Relaxed structures from a DFT study of interstitial H near the interface of Al2O3 on 4H-SiC(0001)

They can include metastable forms and reference structures, such as a clean host or a free molecule. Learned potentials proposed many of the starting structures, and made any amorphous part.

A periodic cell (Al50C75H5O81Si75, charge -1), relaxed in r2SCAN:
286
Lattice="11.0974 0 0 -0.4268 11.0892 0 0.2194 0.2714 24.2736" pbc="T T T"
C 8.218 0.749 0.138
C 2.263 2.273 0.249
C 10.351 3.056 0.205
C 7.328 3.696 0.234
C 4.311 4.418 0.201
C 6.524 6.62 0.223
C 0.084 0.044 0.299
C 5.215 1.455 0.296
C 3.463 7.471 0.299
C 8.729 8.865 0.266
C 5.628 9.569 0.257
C 2.67 10.298 0.269
C 1.319 5.199 0.413
C 9.486 5.923 0.44
C 0.514 8.135 0.355
Si 6.524 0.221 0.813
Si 3.503 0.935 0.837
Si 0.508 1.805 0.817
Si 8.632 2.474 0.788
Si 5.62 3.21 0.838
Si 4.774 6.155 0.768
Si 6.929 8.354 0.821
Si 7.748 5.395 0.904
Si 0.984 9.902 0.897
Si 9.041 10.643 0.879
Si 2.667 3.973 0.973
Si 1.807 6.919 1.005
Si 9.918 7.628 1.005
Si 3.947 9.153 0.969
Si 10.734 4.686 1.072
C 6.493 0.251 2.741
C 0.52 1.756 2.747
C 8.626 2.475 2.732
C 4.764 6.18 2.723
C 6.939 8.383 2.744
C 3.49 0.999 2.757
C 5.622 3.216 2.753
C 2.637 3.966 2.834
C 7.755 5.423 2.799
C 3.933 9.136 2.838
C 0.928 9.871 2.792
C 9.036 10.61 2.779
C 10.739 4.691 2.902
C 1.789 6.911 2.859
C 9.915 7.654 2.855
Si 1.788 0.515 3.397
Si 9.897 1.255 3.384
Si 6.914 1.98 3.367
Si 3.928 2.715 3.406
Si 9.016 4.183 3.441
Si 6.039 4.942 3.391
Si 3.087 5.689 3.44
Si 8.185 7.151 3.425
Si 5.217 7.893 3.394
Si 2.22 8.654 3.447
Si 10.321 9.396 3.43
Si 7.333 10.114 3.396
Si 4.358 10.868 3.405
Si 0.935 3.453 3.455
Si 0.083 6.422 3.49
C 1.779 0.513 5.302
C 9.892 1.257 5.297
C 6.903 1.987 5.284
C 3.918 2.726 5.308
C 0.931 3.463 5.339
C 9.025 4.201 5.331
C 6.04 4.95 5.298
C 3.07 5.689 5.332
C 8.181 7.164 5.32
C 5.202 7.898 5.304
C 2.207 8.645 5.335
C 10.317 9.392 5.322
C 7.325 10.117 5.3
C 4.342 10.868 5.306
C 0.075 6.426 5.362
Si 6.474 0.264 5.921
Si 3.486 1.004 5.928
Si 0.499 1.738 5.94
Si 8.599 2.477 5.933
Si 5.628 3.223 5.92
Si 2.642 3.959 5.944
Si 7.747 5.44 5.938
Si 4.775 6.182 5.945
Si 9.886 7.667 5.949
Si 6.9 8.397 5.94
Si 3.921 9.14 5.936
Si 0.927 9.88 5.943
Si 9.03 10.622 5.928
Si 10.738 4.693 5.957
Si 1.787 6.919 5.962
C 6.461 0.263 7.812
C 3.479 1.009 7.817
C 0.495 1.74 7.83
C 8.588 2.483 7.827
C 5.625 3.234 7.815
C 2.633 3.964 7.833
C 10.734 4.699 7.841
C 7.751 5.451 7.823
C 4.767 6.188 7.836
C 1.779 6.915 7.847
C 9.882 7.673 7.826
C 6.89 8.402 7.831
C 3.908 9.142 7.835
C 0.924 9.873 7.831
C 9.024 10.626 7.817
Si 5.19 1.507 8.435
Si 8.155 0.755 8.451
Si 2.206 2.24 8.457
Si 10.298 2.966 8.452
Si 7.324 3.741 8.469
Si 4.342 4.46 8.455
Si 1.346 5.189 8.471
Si 9.455 5.952 8.461
Si 6.476 6.674 8.476
Si 3.484 7.417 8.473
Si 0.491 8.145 8.469
Si 8.595 8.902 8.46
Si 5.613 9.631 8.477
Si 2.626 10.38 8.465
Si 10.737 11.1 8.452
C 8.127 0.753 10.346
C 5.182 1.524 10.308
C 10.278 2.958 10.337
C 9.465 5.974 10.332
C 8.584 8.913 10.338
C 10.735 11.09 10.34
C 2.205 2.252 10.367
C 7.325 3.766 10.389
C 4.334 4.46 10.351
C 1.337 5.178 10.375
C 6.477 6.673 10.365
C 3.468 7.416 10.374
C 0.493 8.134 10.366
C 5.595 9.63 10.386
C 2.617 10.393 10.371
Si 0.483 1.736 10.922
Si 8.557 2.472 10.915
Si 5.62 3.237 10.946
Si 9.003 10.633 10.935
Si 6.412 0.273 10.995
Si 3.493 1.037 10.968
Si 2.628 3.976 10.96
Si 10.699 4.701 10.96
Si 4.773 6.189 10.967
Si 1.762 6.891 10.983
Si 9.865 7.696 10.985
Si 6.883 8.397 11.014
Si 3.886 9.141 10.981
Si 0.913 9.855 10.971
Si 7.797 5.51 11.052
H 0.513 1.699 12.398
O 10.588 4.659 12.543
H 4.737 6.158 12.459
O 6.184 0.349 12.625
O 3.619 1.128 12.642
O 8.418 2.404 12.572
O 5.582 3.17 12.617
O 2.755 4.003 12.639
O 1.841 6.847 12.648
O 9.748 7.88 12.638
O 6.914 8.264 12.612
O 3.759 9.242 12.632
O 0.884 9.659 12.619
O 9.07 10.728 12.569
O 8.026 5.668 12.687
Al 4.255 10.822 13.499
Al 3.956 2.882 13.592
Al 8.116 7.435 13.59
Al 9.317 4.168 13.668
Al 2.003 8.489 13.703
Al 10.185 9.423 13.727
Al 9.55 1.063 13.769
Al 6.884 2.346 13.759
Al 2.547 5.453 13.928
O 10.293 2.657 14.149
O 10.513 11.143 14.401
O 7.942 1.033 14.635
O 7.701 3.779 14.579
O 8.701 8.912 14.636
O 2.697 10.176 14.596
O 5.079 1.924 14.656
O 3.895 4.407 14.737
O 2.887 7.121 14.735
O 2.044 1.787 14.836
O 0.458 8.669 14.795
O 1.229 4.633 14.947
Al 1.133 11.151 14.856
O 9.706 5.312 15.042
Al 0.682 2.884 15.05
O 5.17 10.408 15.102
O 7.544 6.853 15.24
Al 7.803 5.155 15.719
Al 6.632 11.205 15.809
Al 0.091 5.592 15.935
Al 3.845 9.657 16.078
Al 8.123 8.417 16.247
Al 4.655 1.472 16.3
Al 4.378 4.449 16.434
Al 2.909 7.229 16.492
O 10.97 2.455 16.628
Al 0.412 8.66 16.638
O 0.619 10.692 16.571
O 6.167 4.397 16.702
O 1.043 6.891 16.731
O 4.575 8.049 16.835
O 6.31 1.398 16.898
O 2.344 8.925 16.863
O 7.321 10.041 16.93
O 3.465 11.16 16.997
O 9.714 8.5 17.129
O 3.97 2.853 17.18
O 8.716 5.048 17.289
O 3.248 5.618 17.261
Al 0.213 0.953 17.472
O 0.159 4.819 17.576
Al 6.816 2.962 17.651
Al 9.9 3.61 17.663
O 7.297 7.474 17.735
O 8.476 2.534 17.892
Al 1.957 10.552 17.861
Al 5.626 7.755 18.248
O 1.789 1.175 18.28
Al 1.7 5.433 18.28
Al 8.6 6.444 18.363
O 10.078 0.243 18.484
Al 3.072 2.323 18.625
O 0.578 9.087 18.593
Al 7.077 10.371 18.72
Al 9.906 9.06 18.945
O 5.585 9.438 18.995
O 2.152 3.806 19.062
O 10.352 2.907 19.268
O 6.187 3.455 19.312
Al 9.132 1.513 19.392
O 9.778 7.242 19.395
O 2.613 10.118 19.402
O 5.434 6.401 19.523
O 7.295 0.872 19.553
O 8.246 9.418 19.609
O 1.606 6.577 19.677
O 4.143 1.514 19.819
O 8.157 5.454 19.769
Al 1.828 8.458 19.803
Al 0.752 3.253 20.011
Al 6.498 5.067 19.979
Al 4.181 9.787 19.983
O 3.612 8.095 20.06
Al 5.863 2.11 20.472
O 1.328 1.897 20.873
Al 9.369 6.277 20.917
Al 4.413 6.919 21.006
O 10.33 9.705 20.954
O 9.692 1.092 21.14
O 0.536 4.501 21.166
Al 8.523 9.258 21.392
Al 0.424 0.44 21.516
Al 3.05 1.675 21.527
Al 1.452 6.035 21.458
O 3.367 5.603 21.628
O 8.208 7.453 21.62
O 1.567 8.657 21.617
O 4.629 2.851 21.67
O 4.381 10.273 21.671
O 7.275 2.326 21.782
O 6.462 5.15 21.803
O 10.869 6.877 21.766
O 5.66 7.868 21.89
O 1.912 11.184 21.924
O 7.242 10.35 22.002
O 9.189 4.736 22.076
Al 10.968 8.587 22.228
Al 8.372 0.932 22.36
Al 7.639 3.93 22.544
Al 3.942 4.173 22.64
Al 6.877 6.793 22.551
Al 5.722 9.566 22.59
Al 2.782 9.795 22.624
Al 10.817 4.316 22.75
O 2.664 2.832 23.053
O 9.389 9.035 23.118
O 11.114 0.271 23.175
O 3.453 8.12 23.176
O 1.209 5.372 23.253
H 5.435 1.743 23.475
H 9.744 6.275 23.628
H 1.071 8.11 23.624

A periodic cell (Al50C75H5O81Si75, charge -1), relaxed in r2SCAN:
286
Lattice="11.0974 0 0 -0.4268 11.0892 0 0.2194 0.2714 24.2736" pbc="T T T"
C 8.168 0.785 0.128
C 10.305 3.069 0.231
C 7.305 3.736 0.217
C 4.279 4.434 0.181
C 6.479 6.657 0.215
C 0.428 8.222 0.197
C 5.597 9.638 0.233
C 0.048 0.091 0.291
C 5.17 1.512 0.333
C 3.471 7.552 0.292
C 8.673 8.908 0.255
C 2.581 10.484 0.307
C 2.209 2.336 0.378
C 1.278 5.214 0.374
C 9.454 5.974 0.425
Si 6.485 0.261 0.822
Si 8.596 2.509 0.792
Si 5.601 3.267 0.849
Si 4.744 6.188 0.761
Si 1.711 7.015 0.773
Si 6.89 8.404 0.795
Si 0.449 1.84 0.878
Si 7.725 5.445 0.892
Si 3.928 9.231 0.935
Si 0.866 9.9 0.883
Si 8.993 10.676 0.852
Si 3.483 1.076 0.995
Si 2.634 4.054 1.001
Si 10.695 4.731 1.049
Si 9.912 7.698 0.977
C 6.468 0.302 2.746
C 8.594 2.518 2.733
C 4.736 6.226 2.708
C 1.76 6.968 2.731
C 6.907 8.434 2.724
C 3.47 1.061 2.841
C 0.488 1.803 2.78
C 5.6 3.269 2.76
C 7.728 5.469 2.787
C 9.881 7.705 2.837
C 3.891 9.218 2.807
C 0.909 9.926 2.78
C 9.019 10.665 2.759
C 2.617 4.023 2.852
C 10.712 4.739 2.884
Si 1.752 0.558 3.42
Si 9.866 1.301 3.393
Si 6.89 2.03 3.375
Si 3.909 2.792 3.441
Si 8.992 4.234 3.431
Si 6.015 4.997 3.388
Si 3.043 5.763 3.402
Si 0.069 6.479 3.439
Si 8.161 7.2 3.405
Si 5.184 7.95 3.362
Si 2.185 8.688 3.401
Si 10.296 9.439 3.415
Si 7.313 10.161 3.381
Si 4.343 10.918 3.429
Si 0.907 3.511 3.458
C 1.757 0.556 5.313
C 9.868 1.302 5.299
C 6.88 2.033 5.287
C 3.9 2.78 5.326
C 0.91 3.51 5.338
C 9.004 4.246 5.322
C 6.019 4.999 5.292
C 3.042 5.745 5.306
C 0.061 6.473 5.327
C 8.159 7.209 5.303
C 5.177 7.949 5.277
C 2.185 8.686 5.304
C 10.296 9.439 5.307
C 7.308 10.162 5.287
C 4.325 10.912 5.316
Si 6.459 0.307 5.921
Si 3.467 1.051 5.934
Si 0.478 1.784 5.94
Si 8.579 2.524 5.931
Si 5.611 3.273 5.926
Si 2.619 4.016 5.939
Si 10.719 4.745 5.942
Si 7.727 5.487 5.927
Si 4.748 6.232 5.926
Si 1.764 6.966 5.944
Si 9.868 7.709 5.925
Si 6.878 8.441 5.921
Si 3.896 9.18 5.923
Si 0.908 9.917 5.932
Si 9.011 10.665 5.921
C 6.448 0.303 7.808
C 3.464 1.051 7.817
C 0.481 1.782 7.826
C 8.574 2.525 7.822
C 5.612 3.276 7.816
C 2.617 4.01 7.828
C 10.719 4.742 7.829
C 7.736 5.492 7.812
C 4.748 6.229 7.819
C 1.761 6.955 7.832
C 9.866 7.711 7.806
C 6.873 8.441 7.812
C 3.89 9.18 7.822
C 0.91 9.91 7.819
C 9.009 10.665 7.809
Si 8.143 0.795 8.445
Si 5.178 1.547 8.433
Si 10.285 3.008 8.443
Si 4.328 4.503 8.449
Si 9.44 5.992 8.449
Si 8.579 8.937 8.442
Si 10.724 11.138 8.441
Si 2.193 2.283 8.454
Si 7.313 3.783 8.463
Si 1.331 5.231 8.465
Si 6.459 6.715 8.461
Si 3.466 7.456 8.461
Si 0.475 8.183 8.454
Si 5.598 9.669 8.463
Si 2.611 10.418 8.457
C 8.119 0.788 10.339
C 5.175 1.558 10.305
C 10.27 2.993 10.326
C 4.326 4.495 10.347
C 9.455 6.007 10.322
C 6.464 6.709 10.348
C 0.48 8.169 10.349
C 8.572 8.943 10.321
C 10.726 11.123 10.327
C 2.197 2.288 10.366
C 7.319 3.802 10.382
C 1.327 5.212 10.372
C 3.454 7.449 10.361
C 5.586 9.662 10.369
C 2.608 10.429 10.363
Si 0.473 1.768 10.913
Si 8.553 2.508 10.907
Si 5.617 3.273 10.937
Si 8.994 10.661 10.915
Si 6.404 0.303 10.986
Si 3.486 1.07 10.966
Si 2.622 4.011 10.96
Si 10.688 4.734 10.952
Si 7.784 5.546 11.041
Si 4.762 6.227 10.958
Si 1.749 6.928 10.975
Si 9.855 7.728 10.968
Si 6.872 8.429 11.003
Si 3.879 9.172 10.965
Si 0.905 9.886 10.959
H 0.5 1.724 12.387
H 4.732 6.2 12.449
O 10.578 4.672 12.536
O 9.06 10.74 12.549
O 6.182 0.364 12.617
O 3.627 1.157 12.642
O 8.43 2.441 12.568
O 5.597 3.198 12.61
O 2.767 4.023 12.643
O 1.819 6.881 12.638
O 9.741 7.902 12.621
O 6.907 8.292 12.601
O 3.771 9.263 12.613
O 0.881 9.685 12.602
O 7.999 5.707 12.672
Al 4.25 10.829 13.485
Al 3.996 2.901 13.581
Al 8.107 7.432 13.566
Al 9.351 4.12 13.673
Al 1.98 8.486 13.696
Al 10.155 9.442 13.703
Al 9.556 1.057 13.757
Al 6.895 2.359 13.759
Al 2.536 5.423 13.954
O 10.317 2.631 14.145
O 10.48 11.135 14.401
O 7.953 1.03 14.612
O 5.126 1.939 14.644
O 7.727 3.773 14.591
O 8.682 8.916 14.62
O 2.701 10.144 14.588
O 2.855 7.085 14.738
O 3.919 4.394 14.751
O 0.448 8.761 14.781
O 2.03 1.706 14.867
Al 1.092 11.077 14.875
O 1.247 4.563 14.978
Al 0.693 2.817 15.074
O 9.753 5.242 15.056
O 5.157 10.435 15.117
O 7.608 6.82 15.233
Al 7.926 5.137 15.735
Al 6.671 11.176 15.781
Al 0.116 5.499 16.009
Al 3.818 9.611 16.055
Al 8.134 8.387 16.228
Al 4.727 1.403 16.267
Al 4.421 4.41 16.446
Al 2.814 7.168 16.501
O 10.95 2.403 16.649
O 0.951 6.903 16.631
Al 0.349 8.628 16.621
O 0.57 10.694 16.608
O 6.22 4.381 16.765
O 4.515 7.999 16.808
O 2.296 8.893 16.833
O 6.392 1.385 16.892
O 7.35 10.012 16.898
O 3.459 11.127 16.985
O 4.034 2.789 17.154
O 9.683 8.467 17.151
O 8.875 5.057 17.316
O 3.225 5.543 17.285
Al 0.222 0.953 17.583
Al 6.843 2.944 17.71
O 0.332 4.719 17.668
O 7.275 7.438 17.695
Al 10.032 3.572 17.785
Al 1.916 10.46 17.831
O 8.523 2.624 18.11
Al 5.615 7.773 18.188
O 1.844 1.102 18.361
Al 8.609 6.463 18.364
Al 1.86 5.192 18.474
O 9.635 11.226 18.538
Al 3.263 2.124 18.607
O 0.557 9.067 18.607
Al 7.102 10.303 18.687
O 5.522 9.474 18.869
Al 9.877 9.054 19.005
O 2.363 3.562 19.218
O 10.63 2.61 19.258
O 2.685 10 19.31
Al 9.141 1.447 19.423
O 6.141 3.43 19.363
O 9.794 7.215 19.413
O 4.591 1.167 19.457
O 5.34 6.435 19.458
O 7.352 0.799 19.556
O 8.147 9.272 19.606
O 1.695 6.489 19.7
Al 4.29 10.442 19.688
O 8.092 5.491 19.757
Al 1.774 8.435 19.828
Al 6.435 5.088 19.953
Al 0.998 2.877 20.161
Al 5.912 2.003 20.458
O 3.395 8.187 20.597
Al 9.388 6.265 20.925
O 10.148 9.669 20.917
O 1.514 1.374 21.042
Al 4.387 6.867 20.98
O 9.601 1.102 21.208
O 0.671 4.244 21.184
Al 8.466 9.157 21.419
O 4.487 10.351 21.446
O 3.557 5.381 21.524
O 1.315 9.249 21.474
Al 10.741 11.294 21.483
O 4.441 2.506 21.608
Al 1.516 5.959 21.566
O 8.239 7.372 21.713
O 7.2 2.295 21.798
O 6.45 5.092 21.787
O 10.896 6.831 21.763
O 5.708 7.811 21.791
O 9.227 4.646 22.006
Al 2.981 9.352 22.031
O 7.195 10.297 22
Al 2.985 1.431 22.129
Al 8.231 0.876 22.384
H 2.093 7.192 22.401
Al 7.654 3.913 22.52
Al 0.019 8.48 22.511
Al 3.987 4.044 22.598
Al 6.846 6.745 22.553
Al 5.636 9.506 22.55
Al 10.83 4.188 22.721
O 0.369 0.387 23.141
O 9.362 9.148 23.111
O 2.739 10.978 23.065
O 2.639 2.809 23.183
O 3.829 8.401 23.22
O 1.212 5.139 23.259
H 5.364 1.764 23.513
H 9.729 6.29 23.61

A periodic cell (Al50C75H5O81Si75, charge -1), relaxed in r2SCAN:
286
Lattice="11.0974 0 0 -0.4268 11.0892 0 0.2194 0.2714 24.2736" pbc="T T T"
C 8.183 0.792 0.143
C 10.32 3.056 0.238
C 7.313 3.728 0.224
C 4.266 4.401 0.191
C 6.485 6.653 0.222
C 0.428 8.192 0.197
C 5.585 9.637 0.181
C 0.047 0.068 0.299
C 5.171 1.5 0.321
C 3.43 7.5 0.252
C 8.665 8.895 0.266
C 2.579 10.46 0.296
C 2.204 2.313 0.375
C 1.28 5.213 0.373
C 9.455 5.961 0.427
Si 4.742 6.167 0.723
Si 6.486 0.259 0.81
Si 8.6 2.51 0.809
Si 5.602 3.255 0.84
Si 1.698 6.998 0.845
Si 6.881 8.383 0.781
Si 0.452 1.818 0.886
Si 7.719 5.445 0.886
Si 3.924 9.195 0.888
Si 0.865 9.876 0.883
Si 8.992 10.664 0.863
Si 3.486 1.057 0.984
Si 2.63 4.031 1.001
Si 9.905 7.681 0.981
Si 10.696 4.724 1.051
C 6.465 0.288 2.735
C 8.596 2.509 2.742
C 4.726 6.212 2.696
C 6.897 8.429 2.716
C 3.468 1.045 2.831
C 0.486 1.785 2.785
C 5.598 3.255 2.756
C 7.725 5.459 2.787
C 1.746 6.953 2.765
C 9.876 7.691 2.842
C 3.885 9.19 2.77
C 0.906 9.909 2.779
C 9.016 10.651 2.765
C 2.608 4.008 2.851
C 10.71 4.726 2.887
Si 1.751 0.542 3.419
Si 9.863 1.288 3.399
Si 6.887 2.018 3.372
Si 3.908 2.777 3.435
Si 8.988 4.225 3.434
Si 6.01 4.987 3.38
Si 3.044 5.746 3.406
Si 8.151 7.191 3.402
Si 5.179 7.93 3.351
Si 2.183 8.676 3.404
Si 10.293 9.424 3.419
Si 7.308 10.147 3.381
Si 4.34 10.896 3.41
Si 0.903 3.497 3.462
Si 0.056 6.464 3.455
C 1.756 0.542 5.311
C 9.867 1.289 5.303
C 6.878 2.019 5.285
C 3.898 2.766 5.322
C 0.907 3.497 5.34
C 9.002 4.235 5.325
C 6.016 4.986 5.289
C 3.04 5.73 5.309
C 0.056 6.46 5.337
C 8.155 7.199 5.302
C 5.173 7.936 5.271
C 2.186 8.674 5.304
C 10.296 9.426 5.31
C 7.306 10.15 5.286
C 4.323 10.894 5.303
Si 6.457 0.293 5.918
Si 3.467 1.036 5.929
Si 0.477 1.771 5.942
Si 8.577 2.512 5.932
Si 5.609 3.261 5.923
Si 2.618 4.001 5.94
Si 10.716 4.731 5.948
Si 7.724 5.476 5.926
Si 4.747 6.219 5.925
Si 1.763 6.953 5.946
Si 9.863 7.698 5.93
Si 6.875 8.429 5.92
Si 3.897 9.166 5.923
Si 0.907 9.905 5.934
Si 9.009 10.652 5.924
C 6.447 0.29 7.806
C 3.466 1.037 7.814
C 0.482 1.769 7.827
C 8.573 2.512 7.824
C 5.612 3.264 7.813
C 2.618 3.997 7.828
C 10.719 4.73 7.833
C 7.735 5.481 7.812
C 4.749 6.218 7.82
C 1.762 6.944 7.833
C 9.865 7.7 7.811
C 6.872 8.43 7.813
C 3.891 9.168 7.822
C 0.911 9.897 7.821
C 9.008 10.652 7.811
Si 8.142 0.782 8.446
Si 5.179 1.535 8.432
Si 10.285 2.995 8.445
Si 4.329 4.491 8.449
Si 8.578 8.926 8.447
Si 10.725 11.125 8.443
Si 2.195 2.27 8.453
Si 7.313 3.772 8.463
Si 1.333 5.219 8.466
Si 9.44 5.981 8.451
Si 6.46 6.703 8.463
Si 3.467 7.444 8.463
Si 0.475 8.17 8.458
Si 5.598 9.656 8.466
Si 2.613 10.406 8.458
C 8.12 0.776 10.342
C 5.178 1.547 10.305
C 10.272 2.982 10.327
C 4.329 4.484 10.346
C 9.457 5.997 10.323
C 8.574 8.933 10.327
C 10.729 11.111 10.329
C 2.2 2.276 10.364
C 7.321 3.792 10.381
C 1.332 5.202 10.372
C 6.467 6.698 10.352
C 3.457 7.439 10.364
C 0.484 8.157 10.354
C 5.587 9.649 10.375
C 2.612 10.417 10.364
Si 0.477 1.757 10.912
Si 8.554 2.498 10.907
Si 5.62 3.261 10.939
Si 10.693 4.724 10.948
Si 8.998 10.652 10.921
Si 6.405 0.29 10.99
Si 3.49 1.059 10.966
Si 2.625 3.999 10.96
Si 7.788 5.536 11.044
Si 4.764 6.215 10.959
Si 1.753 6.916 10.982
Si 9.859 7.718 10.974
Si 6.876 8.418 11.009
Si 3.879 9.162 10.973
Si 0.909 9.876 10.963
H 0.508 1.711 12.387
O 10.589 4.672 12.53
H 4.732 6.187 12.45
O 6.182 0.343 12.621
O 3.63 1.147 12.641
O 8.429 2.436 12.566
O 5.601 3.188 12.61
O 2.771 4.014 12.641
O 1.838 6.871 12.647
O 9.749 7.897 12.628
O 6.915 8.282 12.608
O 3.76 9.255 12.625
O 0.892 9.676 12.606
O 9.071 10.736 12.555
O 8.011 5.697 12.676
Al 4.253 10.828 13.5
Al 3.991 2.888 13.583
Al 8.119 7.433 13.577
Al 9.354 4.133 13.664
Al 2.01 8.497 13.7
Al 10.174 9.441 13.712
Al 9.571 1.058 13.759
Al 6.906 2.362 13.761
Al 2.558 5.436 13.945
O 10.326 2.639 14.128
O 10.501 11.139 14.404
O 7.966 1.03 14.611
O 5.132 1.927 14.639
O 7.74 3.775 14.592
O 8.702 8.912 14.634
O 2.721 10.161 14.61
O 3.938 4.398 14.737
O 2.888 7.101 14.744
O 0.47 8.766 14.792
O 2.053 1.724 14.852
Al 1.11 11.093 14.893
Al 0.708 2.829 15.049
O 1.261 4.577 14.96
O 9.762 5.261 15.036
O 5.171 10.437 15.142
O 7.607 6.826 15.244
Al 7.93 5.143 15.738
Al 6.694 11.179 15.789
Al 0.129 5.515 15.986
Al 3.842 9.615 16.094
Al 8.135 8.385 16.245
Al 4.75 1.396 16.267
Al 4.452 4.416 16.425
Al 2.847 7.177 16.51
O 10.967 2.401 16.616
O 0.979 6.904 16.635
Al 0.369 8.628 16.627
O 0.592 10.718 16.627
O 6.248 4.388 16.75
O 2.309 8.902 16.849
O 6.413 1.394 16.891
O 4.527 8.004 16.881
O 7.379 10.021 16.907
O 3.481 11.134 17.024
O 4.058 2.796 17.134
O 9.699 8.451 17.165
O 8.907 5.08 17.299
O 3.257 5.541 17.268
Al 0.24 0.986 17.605
O 0.354 4.712 17.632
Al 6.863 2.955 17.71
Al 10.05 3.581 17.743
O 7.275 7.442 17.731
Al 1.923 10.459 17.863
O 8.549 2.638 18.09
Al 5.615 7.767 18.3
O 1.87 1.119 18.387
Al 1.883 5.186 18.423
Al 8.647 6.484 18.366
Al 3.298 2.146 18.589
O 0.581 9.082 18.625
O 9.666 11.21 18.553
Al 7.124 10.313 18.694
O 5.537 9.512 18.888
Al 9.895 9.071 19.015
O 10.684 2.57 19.177
O 2.381 3.571 19.203
O 6.167 3.46 19.347
O 2.709 10 19.346
Al 9.161 1.457 19.401
O 9.814 7.243 19.441
O 7.39 0.821 19.537
O 4.617 1.217 19.461
O 5.373 6.479 19.616
O 8.168 9.284 19.619
O 8.163 5.473 19.735
O 1.659 6.468 19.655
Al 4.312 10.501 19.672
Al 1.797 8.415 19.84
Al 6.488 5.12 19.962
Al 1.029 2.817 20.113
Al 5.933 2.069 20.473
O 3.39 8.14 20.639
Al 9.405 6.264 20.942
O 1.542 1.348 21.048
O 10.167 9.673 20.966
O 9.672 1.202 21.191
O 0.657 4.153 21.174
Al 4.417 6.95 21.324
Al 1.473 5.795 21.402
Al 8.444 9.126 21.426
O 4.485 10.453 21.444
O 1.354 9.137 21.513
Al 10.745 11.321 21.483
O 4.434 2.572 21.608
O 3.273 5.424 21.553
O 6.567 5.04 21.74
O 11.022 6.847 21.727
O 8.243 7.33 21.74
O 5.874 8.175 21.721
O 7.237 2.321 21.799
O 9.292 4.656 22.022
Al 3.025 9.374 22.025
O 7.327 10.448 21.973
Al 3.018 1.446 22.125
Al 8.331 0.982 22.394
Al 7.703 3.943 22.525
Al 6.699 6.802 22.522
Al -0.026 8.525 22.506
Al 5.787 9.748 22.468
Al 3.917 4.109 22.597
Al 10.858 4.16 22.739
H 5.059 6.291 22.655
O 0.335 0.332 23.146
O 3.535 8.065 23.094
O 9.341 9.111 23.125
O 2.732 10.969 23.055
O 2.598 2.812 23.176
O 1.193 5.238 23.227
H 5.369 1.773 23.5
H 9.719 6.278 23.613
